Simulation summary

We ran r2SCAN on the V_Ga-H complex near the interface of Si3N4 on polar Al0.25Ga0.75N faces (in Al0.25Ga0.75N, 3.2 Å from the metal-polar Al0.25Ga0.75N(0001)/Si3N4 interface (no. 1)) (remark: one site in one model; the same calculation in HSE06 missed its lab check) and found that its 0/-1 CTL relative to the Al0.25Ga0.75N VBM is 0.99 eV and its -1/-2 CTL relative to the Al0.25Ga0.75N VBM is 1.41 eV.